Calculated properties

[revTPSS] hexagonal CrIr (space group P-6m2, #187): density ρ = 15.84 g/cc, density of states at the Fermi energy = 0.84 per eV per atom
[DFT (r2SCAN)] hexagonal YbAl3 (space group P63/mmc, #194): density ρ = 5.64 g/cc, E_compound − E_competing phases = 9 meV/atom, crystal binding energy relative to isolated atoms = 3.58 eV/atom, density of states at the Fermi energy = 0.47 per eV per atom [experimental value: YbAl3 (Pm-3m): density = 5.683 g/cm³ (X-ray density)]
[DFT (r2SCAN)] orthorhombic Bi2Ir3Te9 (space group Cmcm, #63): density ρ = 8.60 g/cc, crystal binding energy relative to isolated atoms = 3.52 eV/atom, density of states at the Fermi energy = 0.299 per eV per atom
[r²SCAN+rVV10] monoclinic TlGa2(BO3)3 (space group Cc, #9): density ρ = 6.09 g/cc, E_compound − E_competing phases = 40 meV/atom, crystal binding energy relative to isolated atoms = 5.65 eV/atom